{"formula": "α-cristobalite SiO2(101) surface with 4.9 single silanol groups per nm²", "case": "band of the Si-O stretch of OH bonded to Hf and Si (one mode per cell) at the reacting site after the step O-HfBr3* + H → O-HfBr2* + HBr (earlier: HfBr4 binds at O-H and loses Br as HBr), 1.6 nm² cell", "xc": "rev-vdW-DF2", "remark": "the product may have lower forms", "avg. bond length (stretching bonds) [Å]": 1.695}
{"formula": "amorphous form of InGaZnO4", "case": "O atom (bonded to 1 In, 1 Ga and 1 Zn; 3.53 Å from the defect) at an O vacancy holding one H (charge -1; as H on metal; the missing O was bonded to 1 In, 2 Ga and 1 Zn; nearest metals Ga at 1.5 Å, Zn at 1.7 Å, In at 2.4 Å, Ga at 2.5 Å and Ga at 2.9 Å)", "xc": "r²SCAN", "remark": "not checked against measurements; a learned potential made the glass; it may ionize in a larger cell; metals trap two of the electrons, and in HSE06 such forms are almost never as stable as charge +1; without the cell's charged background, about 0.2 eV higher per unit of positive charge; with the core hole its sign may differ", "initial-state O 1s core-level binding energy shift relative to the O average in the defect-free film [eV]": -0.18, "O 1s binding energy shift in the initial-state approximation, relative to the same atom without the defect [eV]": -0.06}
{"formula": "monoclinic ZrO2", "sg": "P21/c", "case": "Mg on Zr's site next to Nb on Zr's site, charge -2, spin 1/2, about C1 symmetry, nucleus: Zr with 7 O at 2.06 to 2.28 Å, 3.44 Å from the atom with the most spin", "xc": "DD-PBE0 on HSE06 geometries", "remark": "not checked against measurements", "e²qQ/h (⁹¹Zr) [MHz]": -23.3}
{"formula": "individual Ni adatom on Au(111) at +1.5% (tensile) in-plane biaxial strain", "xc": "r2SCAN+rVV10", "shortest distance to an Au atom at the most stable adsorption site [Å]": 2.46, "vertical distance above the outermost atom of the clean surface, at the minimum-energy site [Å]": 1.65, "Bader charge at the lowest-energy site [e]": 0.40, "adatom local spin magnetic moment, magnitude, by Hirshfeld analysis at the energetically most favourable site [Bohr magnetons]": 1.11, "energy in the hcp hollow less that in the fcc hollow [eV]": 0.046}
{"formula": "bare a-Al2O3 surface", "case": "one impact of a neutral 15 eV Ar atom, incident along the normal, aimed at a point 0.1 Å from the highest Al atom, on a line that passes 0.10 Å from Al 0.5 Å below the top and 1.69 Å from O at the top, slab at 0 K, depths below the host's highest atom, negative above it", "xc": "r2SCAN molecular dynamics", "remark": "one trajectory, not a mean; a learned potential made the glass", "projectile dNN (t = 69.5 fs) [Å]": 3.12, "projectile dNN (t = 95.3 fs) [Å]": 3.48, "projectile dNN (t = 121.6 fs) [Å]": 3.75}
{"formula": "a free-standing (101) film of 5 cation layers cut from tetragonal (P42/nmc) Hf0.5Zr0.5O2", "case": "indexed on a 3.6 × 3.6 × 5.2 Å cell, Hf and Zr in alternate planes, with 1 × (O replaced by 2 Cl) on each face per 45 Å² cell", "xc": "r2SCAN on r2SCAN+rVV10 geometries", "remark": "not checked against measurements; the bare film is only metastable", "E_sub per substitution of 2 Cl for one O on the pristine slab, using HCl and producing H2O (negative when energetically favoured) [eV]": -2.072}
{"formula": "otherwise H-covered Si(001)-2×1, with its top layer of Ge", "case": "reaction Ga(C2H5)2* → GaH(C2H5)* + C2H4(g) (β-hydride elimination; the group's β H atom goes to the Ga atom that bore the alkyl) at the two atoms of one dimer (Ge-Ga(C2H5)2 and Ge-H), 2.36 nm² cell", "xc": "HSE06-D3(BJ)//r2SCAN+rVV10 with a ωB97M-V cluster correction", "remark": "not checked against measurements", "energy of the separated products relative to the initial state [eV]": 1.40, "ΔE to the adsorbed products (before desorption) [eV]": 0.85, "ΔE_des (gaseous product) [eV]": 0.55}
{"formula": "diffusion of O along the Mo(110)–Ru(0001) coincidence boundary", "case": "matched at 15:16 surface cells, rotated by 24.7°, Ru strained by 3% and 0.9%", "xc": "GGA-PBEsol", "remark": "the same calculation in r2SCAN missed its lab check; an idealized interface", "activation enthalpy of diffusion in the [-111] direction, including any defect formation enthalpy [eV]": 0.87, "activation enthalpy of diffusion in the [1-12] direction, including any defect formation enthalpy [eV]": 0.87}
{"formula": "amorphous Ga-Zn oxide (Ga:Zn = 1:1)", "case": "Zn atom (with a share of the trapped electrons; neighbours O at 2.00, 2.09 and 2.17 Å; nearest metal Ga at 2.44 Å; 5.45 Å from the defect) at an O vacancy holding one H (charge -1; as H on metal; the missing O was bonded to 2 Ga and 1 Zn; nearest metals Zn at 1.7 Å, Ga at 1.9 Å, Zn at 2.5 Å, Zn at 3.0 Å and Ga at 3.1 Å)", "xc": "r2SCAN ΔSCF", "remark": "not checked against measurements; a learned potential made the glass; metals trap two of the electrons; includes a lasting rearrangement of the glass; without the cell's charged background, about 0.2 eV higher per unit of positive charge", "core-electron binding energy shift ΔCEBE of Zn 2p from the Zn mean in the defect-free film [eV]": 0.08}
{"formula": "MoF5* → MoF4* + F* on Mo(110) already carrying 7.1 × 10¹⁴ CH3/cm²", "case": "1.12 nm² cell", "xc": "rev-vdW-DF2", "remark": "the barrier may be too high, as the path starts above the reactants' lowest state", "molybdenum-fluorine distance in the activated complex (bond being broken) [Å]": 2.47, "TS imaginary mode frequency with a frozen slab (absolute value) [cm⁻¹]": 80, "total net Bader charge of the adsorbed species in the TS geometry [e]": -1.83, "ZPE(TS) − ZPE(reactant state) [eV]": -0.02}
{"formula": "initially bare wurtzite ZnO(10-10), then modified (O replaced by 2 Cl: 4.5 per nm²)", "case": "recoil ejection of ZnCl from the surface, kick along the outward normal to the group ZnCl as a whole with ligands that it shared with its neighbours, which has 1 Zn-O, 2 Zn-Cl and 1 Cl-Zn bonds to the surface and whose Zn lies 1.23 Å below the highest atom, 1.34 nm² cell at 0 K, one trajectory after a recoil of 9.182 eV, the departing fragment being the kicked atoms with any ligands that hung on them, less any that have broken away", "xc": "r2SCAN molecular dynamics", "remark": "may be off, as the trajectory didn't conserve energy well", "Δz of the departing fragment at 108.59 fs [Å]": 3.55, "Δz of the departing fragment at 135.1 fs [Å]": 4.01, "Δz of the departing fragment at 186.58 fs [Å]": 4.52, "Δz of the departing fragment at 240.42 fs [Å]": 5.03, "Δz of the departing fragment at 303.41 fs [Å]": 5.51}
{"formula": "monoclinic hafnium oxide", "case": "Ba(Hf)-Ta(Hf) pair, net spin 0 μB at charge -1 and 1 μB at charge -2", "xc": "r²SCAN", "remark": "from an extrapolated curve; such values missed their lab check", "Franck–Condon shift dFC in charge state -2, from the geometry of charge state -1 [eV]": 0.76, "Huang-Rhys parameter for charge state -2, from the relaxed geometry of charge state -1": 19}